DFT results

ZnMg₂CdO₄ (space group No. 38) by r2SCAN meta-GGA (remark: doubtful: it includes the strain energy of another functional's geometry) → enthalpy of mixing ΔH_mix from the Amm2 end members CdZn₃O₄ and CdMg₃O₄ 1.899 meV atom⁻¹